According to r²SCAN, an In atom (bonded to 5 O; 2.82 Å from the defect) at an O vacancy (charge +2; the missing O was bonded to 2 In and 1 Zn; nearest metals In at 2.3 Å, In at 2.4 Å, Zn at 2.8 Å, In at 2.8 Å and In at 3.1 Å) in a-InGaZnO (In:Ga:Zn = 2:1:2) (remark: such values missed their lab check, which had only other elements; a learned potential made the glass) has a quadrupole coupling C_Q of ¹¹⁵In of 127 MHz and a field-gradient asymmetry η of 0.25.

According to HSE06, V_O with 2 added H near the a-Al2O3/a-InGa3Zn2O8 interface (d_int = 2.6 Å (in a-InGa3Zn2O8, from interface #1)) (remark: one site in one model; includes a wider rearrangement of the stack; a lower structure may be missing; not checked against measurements) has a binding energy (positive if bound) relative to 2 free H atoms (charge +2 before and after) of 5.95 eV.

At the r2SCAN+rVV10 level, one Xe atom in fluorinated silicate glass (SiOF) containing 7 at.% F (Si36F8O68 cell) (most favorable site in one cell, center to nearest glass atom 3.61 Å before insertion, shortest contact after insertion 3.64 Å for Xe–F, no thermal motion) (remark: the glass is a bond-switching model) shows a harmonic wavenumber of the guest with the glass held still (highest mode) of 40 cm-1, a harmonic wavenumber of the guest with the glass held still (2nd highest mode) of 20 cm-1 and a harmonic wavenumber of the guest with the glass held still (3rd highest mode) of 10 cm-1.

According to B2GP-PLYP-D3(BJ)//ωB97X-D3(BJ), the gas-phase dissociative electron attachment e⁻ + Ir(NMe2)3 → Ir(NMe2)2 + NMe2⁻ (remark: not checked against measurements) has a thermochemical threshold energy at 0 K of 2.69 eV.

According to HSE06 (relaxed in HSE06), interstitial F in amorphous In-Ga-Zn oxide (In:Ga:Zn = 1:1:4) (at a site where it rests at charge -1 as a fluoride ion, with F bonded to Ga at 2.05 Å, In at 2.22 Å, Fermi level at the conduction band minimum, against ½F2) (remark: a learned potential made the glass; not checked against measurements; one site in one model; includes a lasting rearrangement of the glass) has a formation energy (charge -1) of -3.20 eV.

According to r²SCAN, an In atom (neighbours O at 2.05, 2.06, 2.07 and 2.11 Å; nearest metal Ga at 2.89 Å; 2.97 Å from the defect) at an O vacancy (charge +2; the missing O was bonded to 2 In and 2 Zn; nearest metals Zn at 1.9 Å, Zn at 2.3 Å, In at 2.3 Å, In at 3.0 Å and Zn at 3.3 Å) in low-density amorphous InGaZnO4 (4.75 g/cm³) (remark: such values missed their lab check, which had only other elements; a learned potential made the glass; the structure isn't a minimum in HSE06; includes a lasting rearrangement of the glass) has a quadrupole coupling C_Q of ¹¹⁵In of 322 MHz and a field-gradient asymmetry η of 0.83.

According to PBEsol on HSE06 geometries, the arsenic–oxygen complex (As_Si–O_C) in 4H-silicon carbide [P6_3mc, No. 186] (4H polytype, charge +2, spin 1/2, on the hexagonal site of C and the quasi-cubic site of Si, about Cs symmetry, nucleus: C with 4 Si at 1.86 to 1.90 Å, 4.62 Å from the atom with the most spin, mean of 2 alike) has an isotropic ¹³C hyperfine coupling a of 13.2 MHz, an axial ¹³C hyperfine coupling b (A∥ = a + 2b) of 1.99 MHz and a net spin on the atom (in its Voronoi cell) of 0.021 electrons.

According to transition-state theory on optB88-vdW//r2SCAN+rVV10, butanal adsorbed on clean (111) facet of Pt (1.07 nm² of surface per supercell) (remark: not checked against measurements; its electronic state is in doubt) has a Arrhenius activation energy of molecular desorption (250 °C) of 0.64 eV, a log10 of the rate constant of molecular desorption in s⁻¹ (150 °C) of 10.7 and a log10 of the rate constant of molecular desorption in s⁻¹ (250 °C) of 12.2.

According to optB88-vdW//rev-vdW-DF2, the reaction OSiO* → SiO* + O* on Si-terminated tetragonal MoSi2(112) (remark: not checked against measurements; the surface itself rearranges) has a reaction energy (each species adsorbed separately) of 0.64 eV.

According to ωB97M-V//ωB97X-D3(BJ), gaseous GaCp (name: (cyclopentadienyl)gallium) (remark: not checked against measurements) has a vertical ionization energy of 8.79 eV and an adiabatic ionization energy of 8.15 eV.

According to LDA, a parallel vdW bilayer with the lower WSe2 layer on AbA sites and the upper MoSe2 layer on CaC sites (stacking listed bottom to top, anions in uppercase, strained to a common in-plane lattice constant, symmetric dual-gate doping, electronic temperature 300 K, fixed atomic positions) (remark: not checked against measurements) has an electronic free energy relative to AbA BcB stacking with 3×10¹³ holes per cm² of 1.66 meV per unit cell, an electronic free energy relative to AbA BcB stacking with 1×10¹³ holes per cm² of 1.72 meV per unit cell, an electronic free energy relative to AbA BcB stacking with 0.3×10¹³ holes per cm² of 1.73 meV per unit cell, an electronic free energy relative to AbA BcB stacking with no carriers of 1.74 meV per unit cell, an electronic free energy relative to AbA BcB stacking with 0.3×10¹³ electrons per cm² of 1.64 meV per unit cell and an electronic free energy relative to AbA BcB stacking with 1×10¹³ electrons per cm² of 1.42 meV per unit cell.

At the rev-vdW-DF2 level, the band of the antisymmetric N-H stretch of weakly hydrogen-bonded NH2 bonded to Si (3 modes per cell) at the reacting site before the step N-H* + Hf(NEtMe)4 → N-Hf(NEtMe)3* + HNEtMe on NH2-functionalized (101) face of α-cristobalite SiO2 (4.9 groups/nm²) (computational cell 1.6 nm² in area) (remark: not checked against measurements; one of several forms of this termination) shows an infrared intensity (per cell, field normal to the surface) of 15 km/mol.